DFT results

W in fcc Cu at the Σ = 11 symmetric tilt boundary, GB plane (113), rotation axis [1-10] (A = 0.85 nm² per solute) was studied in DFT-r2SCAN (remark: only its sign was checked against measurements), where its Rice-Wang ΔW_sep per solute, no solute migration to a better surface site after cleavage (< 0 embrittling) equals 1.33 eV and its W_sep(segregated) − W_sep(clean), as-cleaved solute position equals 0.25 J m⁻². F segregated at the Σ9 (114)[1-10] symmetric tilt grain boundary in fcc Rh (A = 1.23 nm² per solute) was studied in DFT-r2SCAN (remark: only its sign was checked against measurements; the host has moments that may be an artifact; the fracture surfaces are metastable), where its Rice-Wang change in work of separation per solute atom, solute at its most stable site on either fracture surface (negative if embrittling) equals -3.43 eV and its segregation-induced change in ideal work of fracture per unit area, solute at its most stable site on either fracture surface equals -0.45 J m⁻².